Calculated properties

PBEsol ΔSCF on HSE06 geometries gives an N atom (bonded to 3 Si at 1.70 to 1.92 Å; 2.7 Å from the defect's centre; 1.0 Å into the amorphous Si3N4 from the interface) at an O vacancy (charge -1; spin moment 1 μB; 0.4 Å into the amorphous SiO2 from the interface) in a stack of SiO₂/Si₃N₄ stack (remark: atoms' shifts narrowly missed their lab check; one small model of the interface; the carrier is trapped on other atoms nearby) an initial-state component of the N 1s CLS vs. the same atom in the defect-free cell of -1.19 eV and a N 1s chemical shift due to final-state effects, relative to the same atom in the defect-free system of -0.23 eV.
r2SCAN on HSE06 geometries predicts that a Hf substitutional on Ga in zinc-blende gallium(III) arsenide (charge 0, spin 1/2, about D2 symmetry, nucleus: Ga with 4 As at 2.44 to 2.46 Å, 4.07 Å from the atom with the most spin, mean of 4 alike) (remark: another electronic state than HSE06's) has a local spin population from Voronoi analysis of 0.023 electrons.